First-principles data

When vanadium molybdenum germanide (VMoGe4) [C2/m, no. 12] is calculated with SevenNet-0 (machine-learned potential), the bulk modulus B0 is 149 GPa. When lead zinc iodide (Pb2ZnI6) [P-31m, no. 162] is calculated with rev-vdW-DF2, the bulk modulus B0 is 13 GPa. When ScInSnAl [Pmmm] is calculated with PET-MAD-S 1.6 (machine-learned potential), the bulk modulus B0 is 70 GPa. When intermetallic Cs2SrCdBi2 [P-4m2, no. 115] is calculated with hybrid DFT (HSE06), the bulk modulus B0 is 16 GPa.